Simulation summary

compound, case, functional, remark, result
wurtzite aluminium nitride, "Ga_Al-Li_Al complex, charge 0, spin 1, about Cs symmetry, nucleus: Ga with 4 N at 1.92 to 1.95 Å, part of the defect, 3.17 Å from the atom with the most spin", PBEsol on HSE06 geometries, -, quadrupole coupling eQVzz/h of ⁶⁹Ga 11.7 MHz; net spin on the atom (in its Voronoi cell) 0.000 electrons
amorphous In-Zn-O with In:Zn = 1:5, "O atom (bonded to 1 In and 3 Zn; 3.94 Å from the defect) at an O vacancy (charge +2; the missing O was bonded to 2 In and 2 Zn; nearest metals Zn at 2.3 Å, Zn at 2.4 Å, In at 2.4 Å, In at 2.7 Å and Zn at 2.9 Å)", LAK on r2SCAN geometries, such values missed their lab check; a learned potential made the glass, quadrupole coupling C_Q of ¹⁷O -3.19 MHz
a-Si₃N₄ with 4.3 NH₂ sites/nm² and 4.3 NH sites/nm², "band of the antisymmetric N-H stretch of hydrogen-bonded NH2 bonded to Si (one mode per cell) at the reacting site after the step N-H* + Hf(NMe2)4 → N-Hf(NMe2)3* + HNMe2, 1.2 nm² supercell", rev-vdW-DF2, "such values missed their lab check in r2SCAN+rVV10; one small patch, and a learned potential made the glass; the product may have lower forms", harmonic wavenumber 3524 cm-1
"CH₃CH₂OH* → CH₃CH₂O* + H*, Ru(0001), 1.9 chd nm⁻² precoverage", "1.59 nm² cell, chd: 1,3-cyclohexadiene", r2SCAN+rVV10//rev-vdW-DF2, the same calculation in rev-vdW-DF2 missed its lab check on clean surfaces' barriers, activation barrier from the adsorbed reactant 0.58 eV; reverse activation barrier from the separately adsorbed products 1.50 eV
gas-phase dissociative ionization e⁻ + ZrF(NMe2) → ZrF + NMe2⁺ (rearranged) + 2 e⁻, -, r2SCAN-D4//ωB97X-D3(BJ), not checked against measurements; a ground state's spin is unsure, thermochemical threshold energy at 0 K 9.84 eV
the reaction Mo(CH2CHCH2)Cp(CO)2* → Mo(CH2CHCH2)Cp(CO)* + CO* on Mo(110) precovered with 9.1 NH per nm², 1.75 nm² cell, r2SCAN+rVV10//rev-vdW-DF2, the same calculation in rev-vdW-DF2 missed its lab check on clean surfaces' barriers; the layer has a lower arrangement that the search missed, "activation barrier from the adsorbed reactant 1.18 eV; energy of the transition state relative to the gas-phase reactant -2.41 eV; energy of the transition state less that on the clean surface, both relative to the gas 2.92 eV"
baddeleyite-type hafnium(IV) oxide, "Y_Hf-Liᵢ complex, charge 0, atom: Li with 5 O at 1.82 to 2.15 Å and 3 Hf at 2.43 to 2.85 Å, part of the defect", PBEsol ΔSCF on r2SCAN geometries, "such values missed their lab check, which had only other elements", core-level Li 1s binding-energy shift (relative to Li on Hf's site at charge -3) 0.72 eV
amorphous InGaZnO₄ with a surface OH density of 6.9 nm⁻², "Si atom (bonded to 2 H and 2 N, and to O of the surface) of intact adsorbed SiH2(NEt2)2, adsorbed at a surface density of 0.43 × 10¹⁴ per cm²", r2SCAN ΔSCF on r2SCAN+rVV10 geometries, "its lab check passed, but had no case like this; one small patch, and a learned potential made the glass; the surface is metastable, as it has a lower form; at best metastable, as a reacted form is lower; a bond of the surface opens", "core-level Si 2p3/2 binding energy (from the vacuum level of the adsorbate-free surface, calibrated to one measured line) 105.29 eV"
InGaAs2, "recoiling As atom, CuAu-ordered zinc blende structure, bonded to 2 Ga and 2 In, 144-atom cell at 0 K, kicked about 3° off [1-1-1], 66° from pointing at a bonded neighbour, on a line that passes 2.3 Å from the As atom 3.7 Å ahead, one trajectory after a recoil of 10.9 eV", r2SCAN molecular dynamics, -, kinetic energy of the struck atom (at 675.67 fs) 0.07 eV
fcc Cu Σ3(112)[1-10] symmetric tilt GB with F solute, "substituted for Cu, areal solute concentration 6.39 atoms/nm²", r2SCAN, the solute changed the boundary's structure, "shortest F-Cu distance 2.00 Å; Bader charge of the F solute -0.74 e; expansion normal to the boundary, relative to the clean one 0.08 Å"
La₂Hf₂O₇ (amorphous), "reaction La-O + HF → La-F + H-O of one molecule with one La-O bond, minimum over the sampled bonds of this type", rev-vdW-DF2 on r2SCAN+rVV10 geometries, the same calculation in r2SCAN+rVV10 missed its lab check on reaction energies; a learned potential made the glass; the search is unsure in glasses with a metal, "reaction energy (from the free gas and the empty glass, negative if favourable) -1.93 eV"
quartz-type germanium(IV) oxide, "P_Ge-V_Ge complex, in the q = -3 charge state", r2SCAN, such values missed their lab check, initial-state O 1s binding-energy shift from the perfect crystal (one atom 1.9 Å from the defect's centre) -3.38 eV; initial-state O 1s binding-energy shift from the perfect crystal (one atom 2.2 Å from the defect's centre) -2.80 eV; initial-state O 1s binding-energy shift from the perfect crystal (one atom 2.9 Å from the defect's centre) -2.58 eV; initial-state O 1s binding-energy shift from the perfect crystal (one atom 3.1 Å from the defect's centre) -2.57 eV; initial-state Ge 2p binding-energy shift from the perfect crystal (one atom 3.2 Å from the defect's centre) -2.04 eV; initial-state Ge 2p binding-energy shift from the perfect crystal (one atom 3.4 Å from the defect's centre) -1.64 eV